DFT results

r2SCAN+rVV10 predicts that amorphous Hf53Si24Al23 oxide (remark: a learned potential made the glass) has a mass density ρ_m of 6.42 g/cm^3. a learned potential predicts that a-Si-Y-Al-Ti-O-N (cation ratio Si:Y:Al:Ti = 47:25:18:10, N/(N+O) = 0.36) has a dens. of 3.573 g/cm^3, a number of atoms per unit volume of 79.301 atoms/nm³ and a cation coordination number (average) of 4.793. r2SCAN+rVV10 gives amorphous Hf53Sr47 oxide (remark: a learned potential made the glass) a mass density ρ_m of 6.84 g/cm^3.